DFT results

Within CCSD(T)//PBE0-D3(BJ), the gas-phase reaction ZnH(hmds) → ZnH + hmds (hmds: bis(trimethylsilyl)amido) (remark: not checked against measurements) is found to have a bond dissociation enthalpy at 298 K of 424.0 kJ/mol.
Within CCSD(T)//PBE0-D3(BJ), the gas-phase reaction ZrI(OMe)3 → ZrI(OMe)2 + OMe (remark: not checked against measurements) is found to have a bond dissociation enthalpy at 298 K of 479.9 kJ/mol.
the gas-phase reaction TiH2 → TiH + H was studied in ωB97M(2)//PBE0-D3(BJ) (remark: not checked against measurements), where its bond dissociation enthalpy at 298 K equals 264.9 kJ/mol.
Within ωB97M-V//PBE0-D3(BJ), the gas-phase reaction MgCp(NiPr2) → MgCp + NiPr2 (remark: not checked against measurements) is found to have a bond dissociation enthalpy at 298 K of 306.9 kJ/mol, a Gibbs energy of reaction at 298 K and 1 bar of 258 kJ/mol, a Gibbs energy of reaction at 500 K and 1 bar of 222 kJ/mol and a Gibbs energy of reaction at 700 K and 1 bar of 186 kJ/mol.